Simulation summary

Compound; Space group; System; Method; Remark; Result
θ-Al₂O₃; C2/m, No. 12; N-Mg pair (N(O)–Mg(Al)), charge +1, spin 1/2, on the O site with 3 Al at a mean 1.83 Å and the Al site with 6 O at a mean 1.93 Å, about C1 symmetry, nucleus: O with 1 N at 1.38 Å and 2 Al at 1.86 to 2.23 Å, 1.38 Å from the atom with the most spin; PBEsol on HSE06 geometries; -; "isotropic ¹⁷O HFCC -10.5 MHz; ¹⁷O dipolar hyperfine coupling T (A∥ = a_iso + 2T) -37.2 MHz; e²qQ/h for ¹⁷O -10.9 MHz; Voronoi spin population of the atom 0.214 electrons"
zircon-type ZrSiO₄; -; Y-La pair (Y(Zr)–La(Zr)), charge 0, spin 1, about C1 symmetry, nucleus: O with 1 Si at 1.62 Å, 1 Zr at 2.17 Å and 1 Y at 2.62 Å, 6.99 Å from the atom with the most spin; PBEsol on HSE06 geometries; the defect's images may have set the spin's place; "isotropic ¹⁷O HFCC -6.91 MHz; ¹⁷O dipolar hyperfine coupling T (A∥ = a_iso + 2T) -25.6 MHz; e²qQ/h for ¹⁷O -4.87 MHz; Voronoi spin population of the atom 0.327 electrons"
HfZrO4; Pc; Al on Zr's site next to La on Zr's site, polar orthorhombic phase, Hf and Zr in alternate (001) planes, charge -1, spin 1/2, about C1 symmetry, nucleus: O with 1 O at 2.09 Å, 2 Hf at 2.14 to 2.21 Å and 1 Zr at 2.15 Å, with the most spin; PBEsol on HSE06 geometries; this charge is never the stable one; "isotropic ¹⁷O HFCC -58.5 MHz; ¹⁷O dipolar hyperfine coupling T (A∥ = a_iso + 2T) -69.8 MHz; e²qQ/h for ¹⁷O -6.73 MHz; Voronoi spin population of the atom 0.446 electrons"
monoclinic ZrO₂; -; Ge-Ge pair (Ge(Zr)–Ge(Zr)), charge -1, spin 1/2, about C1 symmetry, nucleus: O with 1 Ge at 1.87 Å and 2 Zr at 2.09 to 2.11 Å, 1.87 Å from the atom with the most spin; HSE06 hybrid DFT; this charge is never the stable one; "isotropic ¹⁷O HFCC -20.3 MHz; ¹⁷O dipolar hyperfine coupling T (A∥ = a_iso + 2T) -9.91 MHz; e²qQ/h for ¹⁷O -3.03 MHz; asymmetry parameter η 0.62; Voronoi spin population of the atom 0.058 electrons; PAW-sphere s spin population of the atom 0.003 electrons"
HfO2; Pca21; Si on Hf's site next to Si on Hf's site, charge +1, spin 1/2, about C1 symmetry, nucleus: O with 1 Si at 1.76 Å and 2 Hf at 2.17 to 2.29 Å, 2.23 Å from the atom with the most spin; HSE06 hybrid DFT; "a lower, rearranged state exists; the electron may be partly the host's own"; "isotropic ¹⁷O HFCC -42.6 MHz; ¹⁷O dipolar hyperfine coupling T (A∥ = a_iso + 2T) -37.6 MHz; e²qQ/h for ¹⁷O -3.03 MHz; asymmetry parameter η 0.24; Voronoi spin population of the atom 0.217 electrons; PAW-sphere s spin population of the atom 0.007 electrons"
hexagonal La₂O₃; -; vanadium substitutional on La, charge 0, spin 1, about C3v symmetry, nucleus: O with 1 V at 1.91 Å and 3 La at 2.51 to 2.57 Å, 1.91 Å from the atom with the most spin, mean of 3 alike; HSE06 hybrid DFT; -; "isotropic ¹⁷O HFCC 2.82 MHz; ¹⁷O dipolar hyperfine coupling T (A∥ = a_iso + 2T) -3.52 MHz; e²qQ/h for ¹⁷O 1.23 MHz; asymmetry parameter η 0.73; Voronoi spin population of the atom 0.019 electrons; PAW-sphere s spin population of the atom -0.001 electrons"
B1 MgO; -; Sc-B pair (Sc(Mg)–B(Mg)), charge +1, spin 1/2, about Cs symmetry, nucleus: O with 1 B at 1.53 Å and 5 Mg at 2.09 to 2.40 Å, 1.53 Å from the atom with the most spin, mean of 2 alike; r2SCAN on HSE06 geometries; in a test radical the isotropic part was over 25% off the all-electron value; "isotropic ¹⁷O HFCC -64.8 MHz; ¹⁷O dipolar hyperfine coupling T (A∥ = a_iso + 2T) -6.02 MHz"
alpha-quartz SiO₂; -; Cu-Hf pair (Cuᵢ–Hf(Si)), charge +2, spin 1/2, about C1 symmetry, nucleus: O with 2 Si at 1.68 Å and 1 Cu at 1.92 Å, 1.92 Å from the atom with the most spin; HSE06 hybrid DFT; -; "isotropic ¹⁷O HFCC -30.6 MHz; ¹⁷O dipolar hyperfine coupling T (A∥ = a_iso + 2T) -9.30 MHz; e²qQ/h for ¹⁷O 5.29 MHz; asymmetry parameter η 0.50; Voronoi spin population of the atom 0.047 electrons; PAW-sphere s spin population of the atom 0.004 electrons"